Simulation summary

We ran GGA-PBEsol on the FePd$_{6}$Zn$_{5}$ (100) surface (C2/m) (19.6 Å slab) and found that its vacuum work function is 4.87 eV. We ran r²SCAN+D3(BJ) on Sb$_{2}$AsTe$_{2}$ (C2/m) and found that its mean density of states in a window of roughly ±0.4 eV centred on E$_{F}$ is 0.191 states/eV per atom. We ran GGA-PBEsol on CoNiCu6 (P3m1) and found that its magnetic moment per atom is 0.18 μB/atom. We ran r²SCAN on the Tl$_{2}$CdGeSe$_{4}$ (001) surface (I$\bar{4}$2m) (13.4 Å slab) and found that its surface energy per unit area is 0.75 J/m2. We ran GGA-PBEsol on V$_{3}$Al (Fm$\bar{3}$m) and found that its mean density of states in a window of roughly ±0.2 eV centred on E$_{F}$ is 0.925 states/eV per atom and its ⟨v$_{F}$⟩ is 1.459 10⁵ m/s. When a neutral Zn$_\text{Mg}$ center (next to 8 Au and 4 Zn) in Mg$_{2}$PdAu$_{4}$Zn (P4/mmm) (calculated in a cell of 32 atoms) is calculated with HSE06, the mean density of states in a window of roughly ±0.4 eV centred on E$_{F}$ is 0.252 states/eV per atom. We ran HSE06 on a neutral V$_\text{Sc}$ center (next to 1 In, 7 Pd and 6 Sc) in Sc$_{6}$Pd$_{5}$In (C2/m) (relative to the pure elements, supercell of 24 atoms) (remark: doubtful: it includes the strain energy of another functional's geometry) and found that its formation energy is 1.74 eV. When Al substituting for Si (next to 2 Ge and 2 Si) in Ge3Si5 (P-4m2) (1 in 20) is calculated with PET-OMat-S (machine-learned potential), the energy of substitution is 0.42 eV. We ran r²SCAN+rVV10 on ScNi$_{8}$P$_{2}$ (C2/m) and found that its mean density of states in a window of roughly ±0.4 eV centred on E$_{F}$ is 0.779 states/eV per atom. When a film with its surfaces parallel to the (10$\bar{1}$0) planes of Li$_{3}$YAs$_{2}$ (roughly 11 angstroms thick, using the ordered phase's crystallographic axes, outermost lithium atoms replaced by silver) is calculated with optB86b-vdW, the E$_{vac}$ − E$_{CBM}$ is 4.85 eV. We ran OFR2 on a neutral V$_\text{Sn}$ center (4-fold site) in Ba$_{2}$Pd$_{4}$AuSn$_{3}$ (P$\bar{4}$m2) (calculated in a cell of 40 atoms) and found that its mean density of states in a window of roughly ±0.4 eV centred on E$_{F}$ is 0.510 states/eV per atom. When the V$_{10}$Mn (100) surface (C2/m) (20.6 Å slab) is calculated with LDA (remark: doubtful: it includes the strain energy of another functional's geometry), the surface energy per unit area is 3.10 J/m2. We ran SevenNet-0 (machine-learned potential) on the ScPtIn$_{2}$ (100) surface (I4/mmm) (11.2 Å slab) and found that its surface energy per unit area is 0.77 J/m2. We ran HSE06 on the In$_{2}$ZrF$_{6}$ (010) surface (C2/m) (15.5 Å slab) and found that its mean distance to the closest neighbouring atom is 2.101 Å, its slab thickness d between the centres of the outermost atoms is 14.19 Å and its minimum interatomic distance is 1.939 Å. When a Sn$_\text{Hf}$ center (site 5 of 5) in Hf$_{5}$Se$_{7}$Te$_{3}$ (P3m1) (1/15 substitution) is calculated with LDA, the mean density of states in a window of roughly ±0.4 eV centred on E$_{F}$ is 0.247 states/eV per atom. When a Cl$_\text{S}$ center in AgCd$_{2}$TlS$_{4}$ (I$\bar{4}$2m) (1/16 substitution) is calculated with r²SCAN, the computed max. energy gap near E$_{F}$ is 0.703 eV and the computed energy gap between occupied and unoccupied states is 0.000 eV. When a neutral V$_\text{Zr}$ center in Zr$_{4}$GaSi (I422) (calculated in a cell of 24 atoms) is calculated with r²SCAN, the mean density of states in a window of roughly ±0.4 eV centred on E$_{F}$ is 0.871 states/eV per atom. We ran r²SCAN on the Sc$_{6}$In$_{2}$N (111) surface (Fm$\bar{3}$m) (15.4 Å slab) and found that its surface energy per unit area is 1.28 J/m2. We ran GGA-PBEsol on the (001) surface of KAuS3 (C2/c) (6.9 Å film) and found that its E$_{vac}$ − E$_{CBM}$ is 3.08 eV. We ran r²SCAN on the RuCo$_{3}$ (11$\bar{2}$0) surface (P$\bar{6}$m2) (5.1 Å slab) (remark: doubtful: it includes the strain energy of another functional's geometry) and found that its surface energy per unit area is 2.52 J/m2. We ran HSE06 on the La$_{3}$Co (001) surface (Pnma) (13.0 Å slab) and found that its vacuum work function is 2.55 eV. When a film with its surfaces parallel to the (110) planes of MgIrZn (approximately 9 Å thick, with In on the outermost Mg sites) is calculated with GGA-PBEsol, the mean density of states in a window of roughly ±0.2 eV centred on E$_{F}$ is 0.578 states/eV per atom. When the (110) surface of NbV4W5 (P4/mmm) (8.7 Å film) is calculated with r²SCAN, the mean density of states in a window of roughly ±0.2 eV centred on E$_{F}$ is 0.838 states/eV per atom. When Pt2Pd (I4/mmm) is calculated with HSE06, the mean density of states in a window of roughly ±0.4 eV centred on E$_{F}$ is 1.140 states/eV per atom.